DFT results

Calculations on Sr6P3N (space group R-3) with an optimally tuned hybrid (PBE-based) yield a SR exact-exchange weight from optimal tuning of 21.2 % and a Wannier spread Ω of the orbital used for tuning of 3.32 Å².
With DFT (r2SCAN), we obtain for Dy2O3 (space group P-3m1) an inverse effective dielectric constant (1/ε_∞ − 1/ε_0) for carrier cooling of 0.1864.